Calculations on wurtzite-type GaN with zinc substituted on 25% and hafnium on 25% of the cation sites (stress-free, one quasi-random Ga24Zn12Hf12N48 cell, single domain) with r²SCAN+rVV10 (remark: not checked against measurements) yield an elastic stiffness coefficient c11 (Voigt notation) of 271 GPa, an elastic stiffness coefficient c12 (Voigt notation) of 137 GPa, an elastic stiffness coefficient c13 (Voigt notation) of 123 GPa, an elastic stiffness coefficient c33 (Voigt notation) of 206 GPa and an elastic stiffness coefficient c44 (Voigt notation) of 72 GPa.
With PBEsol, we obtain for Si-doped wurtzite Al0.75Sc0.25N with Si on 6.25% of cation sites and charge-compensating vacancies on 2.08% of cation sites ((0001) film at -1% biaxial strain, one quasi-random Al32Sc12Si3N48 cell, single domain) (remark: not checked against measurements) an elastic stiffness coefficient c11 (Voigt notation) of 314 GPa, an elastic stiffness coefficient c12 (Voigt notation) of 150 GPa, an elastic stiffness coefficient c13 (Voigt notation) of 118 GPa, an elastic stiffness coefficient c33 (Voigt notation) of 241 GPa and an elastic stiffness coefficient c44 (Voigt notation) of 87 GPa.
Calculations on Pca2₁ HfO2 with 6.25% Y on cation sites, compensated by vacancies on 1.56% of O sites ((001) film at 0% biaxial strain, one quasi-random Hf30Y2O63 cell, single domain, axis 1 the long one and 3 along the polarization as counted from fluorite) with LDA (remark: not checked against measurements) yield an elastic stiffness coefficient c11 (Voigt notation) of 407 GPa, an elastic stiffness coefficient c22 (Voigt notation) of 400 GPa, an elastic stiffness coefficient c33 (Voigt notation) of 391 GPa, an elastic stiffness coefficient c23 (Voigt notation) of 137 GPa, an elastic stiffness coefficient c13 (Voigt notation) of 134 GPa and an elastic stiffness coefficient c12 (Voigt notation) of 167 GPa.
With PBEsol, we obtain for polar o-Hf0.5Zr0.5O2 with 12.5% of the cations replaced by Ti (stress-free, one quasi-random Hf14Zr14Ti4O64 cell, single domain, axis 1 the long one and 3 along the polarization as counted from fluorite) (remark: not checked against measurements) an elastic stiffness coefficient c11 (Voigt notation) of 294 GPa, an elastic stiffness coefficient c22 (Voigt notation) of 366 GPa, an elastic stiffness coefficient c33 (Voigt notation) of 355 GPa, an elastic stiffness coefficient c23 (Voigt notation) of 110 GPa, an elastic stiffness coefficient c13 (Voigt notation) of 71 GPa and an elastic stiffness coefficient c12 (Voigt notation) of 107 GPa.